Calculated properties

- intermetallic TaNiBe [No. 74]: r²SCAN density 11.49 g/cm³, energy above competing phases 90 meV/atom, cohesive energy 5.75 eV/atom, states at Fermi level 0.75 per eV per atom
- lanthanum cobalt osmium boride (LaCoOsB2) [No. 119]: r²SCAN magnetic moment 0.0 μB per atom
- gadolinium hafnium ruthenium boride (GdHfRu6B4) [No. 47]: r²SCAN volume 13 Å³ per atom
- lithium niobium oxide (LiNbO2) [No. 8], spin polarization neglected: r²SCAN computed least direct gap 1.18 eV
- intermetallic LaNiIn4 [No. 63]: GGA-PBE formation energy -0.4 eV per atom
- calcium yttrium osmium oxide (Ca2YOsO6) [No. 14]: r²SCAN largest atomic moment 1.39 μB, magnetisation 0.00 T, lead of parallel spins over the best other order -31 meV per magnetic atom
- potassium mercury manganese fluoride (K2HgMnF6) [No. 225]: r²SCAN density 4.54 g/cm³, energy above competing phases 133 meV/atom, cohesive energy 3.64 eV/atom
- Li5OI3 [No. 83]: GGA-PBE magnetic moment 0.0 μB per atom
- K3AlP2 [Ibam]: r²SCAN density 1.97 g/cm³, energy above competing phases -32 meV/atom, cohesive energy 2.79 eV/atom
- Cr2BrCl5 [No. 8]: r2SCAN+rVV10 density 3.27 g/cm³, energy above competing phases 2 meV/atom, cohesive energy 3.45 eV/atom
- PdOsCl7 [P42/mmc]: r²SCAN density 3.66 g/cm³, energy above competing phases 56 meV/atom, cohesive energy 2.95 eV/atom, states at Fermi level 0.41 per eV per atom
- chromium sulfide (CrS) [No. 129]: r²SCAN largest atomic moment 3.20 μB, magnetisation 0.00 T, lead of parallel spins over the best other order -204.2 meV per magnetic atom; vs experimental value: CrS (monoclinic, C2/c): ordered moment 3.4 μB (for Cr, neutron diffraction)
- lanthanum tin telluride (La2SnTe3) [No. 115]: HSE06 with spin-orbit coupling narrowing of HSE06's band gap by spin-orbit coupling 0.10 eV
- platinum gold fluoride (PtAuF6) [No. 15], transition: Néel: r2SCAN fit to orders Curie-Weiss temperature by the fit to orders -72 K
- nickel hydride (Ni6H) [No. 162]: r²SCAN magnetic moment 0.5 μB per atom
- Cs3LaSb2 [Ibam]: HSE computed band gap 1.5 eV